DFT results

Within r2SCAN meta-GGA, the (100) surface of LuCuCoP2 [I-4m2] (5.6 Å film) is found to have a DOS within ~0.2 eV of EF of 0.605 states/eV per atom.

Within GGA-PBEsol, the (100) surface of YScSi [I4/mmm] (4.2 Å film) is found to have a DOS within ~0.2 eV of EF of 1.506 states/eV per atom.

a (110)-oriented LaN2 surface [Fm-3m, cubic] (8.1 Å slab) was studied in r²SCAN+SOC, where its DOS within ~0.2 eV of EF equals 0.635 states/eV per atom.

Within MGGAC, a (11-20)-oriented BaPdNiGa surface [R3m, rhombohedral] (8.6 Å slab) is found to have a DOS within ~0.2 eV of EF of 0.542 states/eV per atom.

Within r²SCAN+SOC, a (11-20)-oriented Ti2PBi surface [P6_3/mmc, hexagonal] (3.6 Å slab) is found to have a DOS within ~0.2 eV of EF of 0.676 states/eV per atom.

Within GGA-PBEsol, the (010) surface of MnPt5Ni6 [Cmmm] (11.2 Å film) is found to have a DOS within ~0.2 eV of EF of 1.550 states/eV per atom, a spin polarisation of the electronic states near the Fermi level of -28.34 % and a maximum local spin moment of 3.255 Bohr magnetons.

The (101) surface of Nb2Si [I4/mcm] (9.8 Å film) was studied in GGA-PBEsol, where its DOS within ~0.2 eV of EF equals 0.866 states/eV per atom.

a (100)-oriented ZrPd2Al5 surface [I4/mmm, tetragonal] (8.2 Å slab) was studied in r²SCAN+D3(BJ)-ATM, where its DOS within ~0.2 eV of EF equals 0.398 states/eV per atom.

a (100)-oriented MoP2 surface [Cmc2_1, orthorhombic] (6.2 Å slab) was studied in r2SCAN meta-GGA, where its DOS within ~0.2 eV of EF equals 0.728 states/eV per atom.

Within HSEsol, a (010)-oriented La5NiTe2 surface [Pbam, orthorhombic] (18.8 Å slab) is found to have a DOS within ~0.2 eV of EF of 0.849 states/eV per atom.

Within HSE06 hybrid DFT, a (010) slab of Sc3RhGaAl2Sn2 (t_film ≈ 12 Å, surface ∥ parent {10-10}_hex, Mg replacing the outermost Sc) is found to have a DOS within ~0.2 eV of EF of 0.335 states/eV per atom.

The (110) surface of ZrCoNiSn [F-43m] (11.0 Å film) was studied in HSE06 hybrid DFT, where its DOS within ~0.2 eV of EF equals 0.454 states/eV per atom.

The (100) surface of BaCuSi [P4/nmm] (8.3 Å film) was studied in r2SCAN meta-GGA (remark: doubtful), where its DOS within ~0.2 eV of EF equals 0.372 states/eV per atom.

a (0001)-oriented AuCu2Sn4 surface [R-3m, rhombohedral] (8.9 Å slab) was studied in GGA-PBEsol, where its DOS within ~0.2 eV of EF equals 0.490 states/eV per atom.

a (10-11)-oriented Co3Ge2 surface [R-3m, rhombohedral] (4.2 Å slab) was studied in r2SCAN meta-GGA, where its DOS within ~0.2 eV of EF equals 0.717 states/eV per atom, its spin polarisation of the electronic states near the Fermi level equals -43.11 % and its maximum local spin moment equals 1.977 Bohr magnetons.

YSc2Cu [Cmcm, orthorhombic] was studied in GGA-PBEsol, where its DOS within ~0.2 eV of EF equals 1.209 states/eV per atom, its VRH shear modulus G equals 23.36 GPa, its Young's modulus E in the Hill approximation equals 62.24 GPa, its polycrystalline Poisson's ratio ν (Hill average) equals 0.332, its polycrystalline longitudinal elastic wave velocity vl equals 4.529 km/s and its polycrystalline transverse sound velocity equals 2.272 km/s.

a (10-10)-oriented CrPdP surface [P-62m, hexagonal] (16.4 Å slab) was studied in HSE06 hybrid DFT, where its DOS within ~0.2 eV of EF equals 0.192 states/eV per atom, its spin polarisation of the electronic states near the Fermi level equals 12.06 % and its maximum local spin moment equals 3.585 Bohr magnetons.

Within r²SCAN+SOC, Ti5Mo [P-1, triclinic] is found to have a DOS within ~0.2 eV of EF of 1.129 states/eV per atom.

a (10-10)-oriented Au2Ag7 surface [P-62m, hexagonal] (20.6 Å slab) was studied in r2SCAN meta-GGA, where its DOS within ~0.2 eV of EF equals 0.246 states/eV per atom.

The (100) surface of LaAg2Al2 [P4/nmm] (11.0 Å film) was studied in r²SCAN+D3(BJ)-ATM, where its DOS within ~0.2 eV of EF equals 0.659 states/eV per atom.

Within GGA-PBEsol, a (101)-oriented Nb5AlSn2 surface [I4/mcm, tetragonal] (6.9 Å slab) is found to have a DOS within ~0.2 eV of EF of 0.939 states/eV per atom.

a (110)-oriented VNiGe surface [P2_1/m, monoclinic] (11.3 Å slab) was studied in DFT-LDA, where its DOS within ~0.2 eV of EF equals 0.886 states/eV per atom.

Within WC, a (11-20)-oriented WC-type HfS surface [P-6m2, hexagonal] (6.7 Å slab) is found to have a DOS within ~0.2 eV of EF of 0.779 states/eV per atom.

Within AM05, a (010) slab of La2AgSi (approximately 9 Å thick, indexed in the unit cell of the ordered structure) is found to have a DOS within ~0.2 eV of EF of 0.937 states/eV per atom.